Simulation summary

## tetragonal Sn2GaIn9 (space group P4/mmm, tetragonal), neutral Ga on the In site (site 3 of 4), 24-site supercell
r2SCAN results
density of states N(E) averaged over approximately E_F ± 0.4 eV: 0.462 states/eV per atom

## trigonal RhRu2 (space group P3m1, trigonal)
PBEsol results
density of states N(E) averaged over approximately E_F ± 0.4 eV: 0.954 states/eV per atom